DFT results

crystal & symmetry & case & functional & remark & result \\
\hline
cubic AlRu & No. 221 & [210] tensile deformation with full transverse and shear relaxation & r²SCAN & - & d(Ru–Ru) (most elongated Ru–Ru bond, tensile strain ε = 12.5%) 3.312 angstrom; d(Ru–Ru) (most elongated Ru–Ru bond, tensile strain ε = 15%) 3.381 angstrom \\
Ru & No. 194 & periodically ordered alloy containing 1 Cu_Ru per 16 Ru lattice sites, electrically neutral P$\bar{6}$m2 cell of Ru$_{15}$Cu, tensile test along [0001], fully relaxed apart from the imposed strain & r²SCAN & run without spin, though a magnetic state lies lower at the highest stress & d(Ru–Ru) (most elongated Ru–Ru bond, tensile strain ε = 10%) 2.904 angstrom; d(Ru–Ru) (most elongated Ru–Ru bond, tensile strain ε = 12.5%) 3.021 angstrom; d(Ru–Ru) (most elongated Ru–Ru bond, tensile strain ε = 15%) 3.115 angstrom; d(Ru–Ru) (most elongated Ru–Ru bond, tensile strain ε = 17.5%) 3.191 angstrom \\